Calculated properties

compound & system & theory & remark & result \\
\hline
the aqueous cleavage of the Ti-O bond of Ti(OSiH3)2(OH)-OSiH3 (a cluster model of a silicate of Ti) by HF2⁻ & 3 further explicit waters, etchant at 1 mol/L, a path on which the metal first binds the new group & ωB97M-V/SMD//B3LYP-D4 & this method missed its lab check; the change with temperature is unreliable; rough, as its top isn't a saddle; the metal has fewer neighbors than in many solids, so may react far more easily than its film; the metal may hold too few waters; ωB97M-V's barriers on metals are below measured ones; forms with a further bridge, which can be much lower, were left out & ΔG‡(80 °C, largest rise from reactants or any earlier minimum) 45.8 kJ mol⁻¹; base-10 logarithm of the per-bond Eyring rate in s⁻¹ at 80 °C and an etchant concentration of 1 mol L⁻¹ 6.1 \\
OH⁻-mediated Si–O bond scission in the SiO$_2$ model cluster SiF$_3$-OSi(OH)$_3$ in water & extra explicit waters: 6, etchant: 1 M, mechanism: associative & ωB97M-V/SMD//B3LYP-D4 & this method missed its lab check; the change with temperature is unreliable & ΔG‡(80 °C, largest rise from reactants or any earlier minimum) 58.5 kJ mol⁻¹; base-10 logarithm of the per-bond Eyring rate in s⁻¹ at 80 °C and an etchant concentration of 1 mol L⁻¹ 4.2 \\
aqueous-phase Si–P bond scission in the cluster model SiH$_2$(OH)–PH$_2$ of P-doped Si, etchant NH$_2$O⁻ & extra explicit waters: 3, etchant: 1 M, mechanism: associative & ωB97M-V/SMD//B3LYP-D4 & this method missed its lab check; the change with temperature is unreliable & ΔG‡(80 °C, largest rise from reactants or any earlier minimum) 34.8 kJ mol⁻¹; base-10 logarithm of the per-bond Eyring rate in s⁻¹ at 80 °C and an etchant concentration of 1 mol L⁻¹ 7.7 \\
wet-etch step in which H$_3$PO$_4$ in water breaks the Si-O bond of the SiO$_2$ cluster model SiF$_3$-OSiH$_3$ & extra explicit waters: 4, etchant: 1 M, mechanism: associative & ωB97M-V/SMD//B3LYP-D4 & this method missed its lab check; the change with temperature is unreliable & ΔG‡(80 °C, largest rise from reactants or any earlier minimum) 50.8 kJ mol⁻¹; base-10 logarithm of the per-bond Eyring rate in s⁻¹ at 80 °C and an etchant concentration of 1 mol L⁻¹ 5.4; ΔG‡(160 °C, largest rise from reactants or any earlier minimum) 68.3 kJ mol⁻¹; base-10 logarithm of the per-bond Eyring rate in s⁻¹ at 160 °C and an etchant concentration of 1 mol L⁻¹ 4.7 \\